| Crystal | Space group | System | Functional | Result |
|---|---|---|---|---|
| Na₂H₂OS | Pm | uniaxial strain ∥ [001]: +0.8% | LDA | distance from oxygen to the furthest atom in its first coordination sphere 0.979 angstrom; avg. transverse strain εT -0.280 % |
| Ba₂CaTi₃O₉ | Amm2 | under biaxial strain of +0.75% in the (001) plane | GGA-PBE | distance from oxygen to the furthest atom in its first coordination sphere 2.005 angstrom; out-of-plane strain normal to (001) -0.456 % |
| ordered PbZr₀.₅Hf₀.₅O₃ | Pmm2 | uniaxial strain ∥ [001]: +0.8% | GGA-PBE | distance from oxygen to the furthest atom in its first coordination sphere 2.112 angstrom; avg. transverse strain εT -0.223 % |
| CdZn5O6 | Cm | +0.8% uniaxial strain along [001] | GGA-PBEsol | distance from oxygen to the furthest atom in its first coordination sphere 2.175 angstrom; avg. transverse strain εT -0.320 % |
| TiNbO₄ | Pmn2₁ | under biaxial strain of -2.4% in the (100) plane | GGA-PBEsol | distance from oxygen to the furthest atom in its first coordination sphere 2.043 angstrom; out-of-plane strain normal to (100) 2.170 % |
| CsLuC2O6 | C2/c | -1% uniaxial strain along [100] | r²SCAN | distance from oxygen to the furthest atom in its first coordination sphere 1.290 angstrom; avg. transverse strain εT 0.311 % |
| TiTaO₄ | Cmmm | at 2.5 gigapascals | GGA-PBEsol | distance from oxygen to the furthest atom in its first coordination sphere 2.018 angstrom; volumetric strain -1.071 % |
| Hf3ZrO8 | Amm2 | -1% uniaxial strain along [001] | GGA-PBE | distance from oxygen to the furthest atom in its first coordination sphere 2.083 angstrom; avg. transverse strain εT 0.099 % |
| Ta3NbO10 | Pm | -3.6% biaxial strain in the (001) plane | GGA-PBEsol | distance from oxygen to the furthest atom in its first coordination sphere 2.159 angstrom |
| ordered Sn₀.₂₅Ge₀.₅Si₀.₂₅O₂ | Cmm2 | under biaxial strain of +1% in the (001) plane | GGA-PBE | distance from oxygen to the furthest atom in its first coordination sphere 2.303 angstrom; out-of-plane strain normal to (001) -0.576 % |
| ordered Zr₀.₅Ti₀.₅O₂ | C2/m | uniaxial strain ∥ [010]: +2.4% | GGA-PBEsol | distance from oxygen to the furthest atom in its first coordination sphere 2.201 angstrom; avg. transverse strain εT -0.595 % |
| SiO2 | C2 | at 10 GPa | GGA-PBE | distance from oxygen to the furthest atom in its first coordination sphere 1.654 angstrom; volumetric strain -23.16 % |